Formula  Space group  System  Theory  Remark  Substitution energy E_sub [eV]
tetragonal AuAg2S2  I4/mmm  substitutional N on the S site, 1 out of 10  PET-OMat-S (machine-learned potential)  doubtful: it includes the strain energy of another functional's geometry  3.01
monoclinic WSi5C6  P2  substitutional N on the C site (next to 3 Si and 1 W), 1 out of 12  HSE06 hybrid DFT  -  -0.51
cubic Nb3Sn  -  substitutional Pd on the Sn site, 1 out of 8  PET-OMat-S (machine-learned potential)  -  0.45
monoclinic Ag4CdGe2S7  Cc  substitutional B on the Ge site (site 2 of 2), 1 out of 4  r2SCAN+SOC  doubtful: it includes the strain energy of another functional's geometry  0.83
orthorhombic CuHg2InS4  Pmn21  substitutional Zn on the Cu site, 1 out of 4  DFT (PBEsol)  -  -0.19
trigonal Al4PAs3  P3m1  substitutional Se on the As site (site 2 of 3), 1 out of 12  r2SCAN meta-GGA  -  0.81
trigonal Ta2TiC3  P-3m1  substitutional Cl on the C site (site 4 of 4), 1 out of 24  SCAN+rVV10  doubtful: it includes the strain energy of another functional's geometry  2.75
cubic LiZrPdAl  F-43m  substitutional Na on the Li site, 1 out of 8  HSE06 hybrid DFT  -  1.67